DFT results

According to PBEsol, Ga4AsSb3 (R3m) (+3% biaxial strain in the (0001) plane) has a strain component in the direction normal to (0001) of -1.479 %.
At the PBE level, Al₂CS (R3m, no. 160) ((0001)-plane biaxial strain: -1.2%) shows a strain component in the direction normal to (0001) of 0.512 %.
At the PBEsol level, SiGe3 (P3m1) (+3% biaxial strain in the (0001) plane) shows a strain component in the direction normal to (0001) of -0.913 %.
According to PBEsol, Nb₄VN₅ (P-6m2, no. 187) ((0001)-plane biaxial strain: -2%) has a strain component in the direction normal to (0001) of 0.785 %.
According to r2SCAN, GaBP₂ (R3m, no. 160) ((0001)-plane biaxial strain: -1.5%) has a strain component in the direction normal to (0001) of 0.494 %.
At the PBE level, Cd4S3Se (P3m1) (-1% biaxial strain in the (0001) plane) shows a strain component in the direction normal to (0001) of 0.866 %.
According to PBEsol, Sc2AgTiN4 (P-6m2) (-1.5% biaxial strain in the (0001) plane) has a strain component in the direction normal to (0001) of 1.139 %.
According to PBEsol, Co₂Cu₃Al₂ (R3m, no. 160) ((0001)-plane biaxial strain: -0.5%) has a strain component in the direction normal to (0001) of 0.291 %.
At the PBE+D3(BJ) level, InGa₃Se₂S₂ (P3m1, no. 156) ((0001)-plane biaxial strain: +3.6%) shows a strain component in the direction normal to (0001) of -2.225 %.
At the PBE level, Cd2BiTaO6 (R-3) (-3% biaxial strain in the (0001) plane) shows a strain component in the direction normal to (0001) of 3.384 %.
At the PBE level, dialuminum trisulfide (R-3c, no. 167) ((0001)-plane biaxial strain: -1.5%) shows a strain component in the direction normal to (0001) of 0.879 %.
At the PBEsol level, hexagonal NiSe (P63/mmc) (-1% biaxial strain in the (0001) plane) shows a strain component in the direction normal to (0001) of 1.039 %.
At the rev-vdW-DF2 level, 2H-WTe2 (P63/mmc) (-1.5% biaxial strain in the (0001) plane) shows a strain component in the direction normal to (0001) of 0.762 %.
According to rev-vdW-DF2, FeB₂N₃ (R32, no. 155) ((0001)-plane biaxial strain: -1.6%) has a strain component in the direction normal to (0001) of 1.334 %.
According to PBEsol, CdHgTe2 (P3m1) (-2% biaxial strain in the (0001) plane) has a strain component in the direction normal to (0001) of 1.601 %.
According to LDA, delta-WN (P-6m2) (+2% biaxial strain in the (0001) plane) has a strain component in the direction normal to (0001) of -1.461 %.
According to PBEsol, ordered Hf₀.₅Zr₀.₅C (R-3m, no. 166) ((0001)-plane biaxial strain: -1%) has a strain component in the direction normal to (0001) of 0.565 %.
At the PBE+D3(BJ) level, WSnS4 (P-6m2) (-1.2% biaxial strain in the (0001) plane) shows a strain component in the direction normal to (0001) of 0.397 %.
At the PBE+D3(BJ) level, ordered AlSe₀.₅S₀.₅ (P-6m2, no. 187) ((0001)-plane biaxial strain: -3.6%) shows a strain component in the direction normal to (0001) of 1.736 %.
At the PBE level, TiSiC₂ (P3m1, no. 156) ((0001)-plane biaxial strain: +3.6%) shows a strain component in the direction normal to (0001) of -2.050 %.
At the LDA level, Li₂AuAgSn₂ (P-6m2, no. 187) ((0001)-plane biaxial strain: +2%) shows a strain component in the direction normal to (0001) of -1.331 %.
At the PBE+D3(BJ) level, 1T-stannic selenide ((0001)-plane biaxial strain: -0.5%) shows a strain component in the direction normal to (0001) of 0.564 %.
According to PBE, La₅YO₉ (P3m1, no. 156) ((0001)-plane biaxial strain: +2.4%) has a strain component in the direction normal to (0001) of -2.892 %.
According to PBEsol, Ti₆SeS₅ (P-6m2, no. 187) ((0001)-plane biaxial strain: +0.75%) has a strain component in the direction normal to (0001) of -0.491 %.
At the r2SCAN level, SrCuSb (P6₃/mmc, no. 194) ((0001)-plane biaxial strain: +2%) shows a strain component in the direction normal to (0001) of -1.346 %.
According to r2SCAN+D3(BJ), CdPSe3 (R-3) (+2% biaxial strain in the (0001) plane) has a strain component in the direction normal to (0001) of -1.222 %.
According to PBE, Mn₂FeTe₃ (R32, no. 155) ((0001)-plane biaxial strain: -1.5%) has a strain component in the direction normal to (0001) of 1.832 %.
At the PBEsol level, beta-disodium disulfide (P6₃/mmc, no. 194) ((0001)-plane biaxial strain: -0.5%) shows a strain component in the direction normal to (0001) of 0.231 %.
At the PBEsol level, TbCuIn (P-62m, no. 189) ((0001)-plane biaxial strain: -2.25%) shows a strain component in the direction normal to (0001) of 3.339 %.
At the PBE level, paraelectric lithium metaniobate ((0001)-plane biaxial strain: +1.5%) shows a strain component in the direction normal to (0001) of -1.051 %.
According to PBEsol, hexagonal nickel monotelluride ((0001)-plane biaxial strain: -0.5%) has a strain component in the direction normal to (0001) of 0.474 %.
According to PBEsol, InGaPSb (R3m, no. 160) ((0001)-plane biaxial strain: +0.75%) has a strain component in the direction normal to (0001) of -0.383 %.